Simulation summary

InAgTe2 (space group P-421m, no. 113), (100) slab, 14.7 Å thick / GGA-PBE / mean NN distance 2.734 Å / distance between the top and bottom atomic planes of the slab 15.42 Å / min. internuclear distance 2.656 Å
CdHg2S3 (space group P3m1, no. 156), (11-20) slab, 8.3 Å thick / GGA-PBEsol / mean NN distance 2.471 Å / distance between the top and bottom atomic planes of the slab 6.685 Å / min. internuclear distance 2.462 Å
Fe4Pt2NiPdB4 (space group Amm2) / GGA-PBE (remark: doubtful: the cells may differ in a second way, such as a distortion that only some of them made, so their differences needn't come from the stated change) / mean NN distance 2.146 Å / average bond length from Ni to its 4 closest atoms 2.094 Å / average bond length from Pd to its 4 closest atoms 2.365 Å
Zn2PI (space group R3m, no. 160), 2D form, 4-layer slab / PBE+D3(BJ) / mean NN distance 2.405 Å / thickness t measured between outermost atomic centres 25.15 Å / mean interlayer spacing ⟨d⟩ 7.112 Å